First-principles data

1. reaction AlH3(N(CH3)3)* → AlH2(N(CH3)3)* + H* on Al-terminated RuAl(100) precovered with 2.5 Me-amd per nm², 1.61 nm² cell, Me-amd: N,N'-dimethylacetamidinate: rev-vdW-DF2 aluminum-hydrogen distance in the activated complex (bond being broken) 3.58 Å, magnitude of the imaginary vibrational wavenumber at the saddle point, slab kept rigid 118 cm^-1, net charge on the adsorbate at the saddle point (Bader partitioning) -0.75 e, change in forward activation energy on including zero-point energy -0.09 eV